## chalcopyrite CdSiAs2 (I-42d)
r²SCAN+rVV10, quasi-harmonic to first order results
thermal expansion along c at 300 K by r2SCAN: -0.1 10⁻⁶/K

## tetragonal Hf2Si (I4/mcm)
r²SCAN, quasi-harmonic to first order results
thermal expansion along c at 300 K by r2SCAN: 10.3 10⁻⁶/K